First-principles data

With r²SCAN+D3(BJ), we obtain for SbN9 (R-3) (at a pressure of 2 GPa) a volume strain εV of -7.946 %.

With r2SCAN, we obtain for dimagnesium silicate (Mg2SiO4) (I-42d) (at a pressure of 3 GPa) a volume strain εV of -3.987 %.